DFT results

cubic diamond (Fd-3m) with 1.56% substitution of C by Bi (dopant density 2.8×10²¹ cm⁻³), periodic charge-neutral doping, pristine r2SCAN lattice constants, SOC not included by LAK on r2SCAN geometries (remark: not checked against measurements; its carriers are neither clearly free nor bound) → mean energy of the Bi s level in the conduction band (above the valence band edge) 4.51 eV, bottom of the Bi s level in the conduction band (above the valence band edge) 3.93 eV, top of the Bi s level in the conduction band (above the valence band edge) 4.74 eV, filling of the Bi s level in the conduction band 22 %, share on Bi of the Bi s level in the conduction band 33 %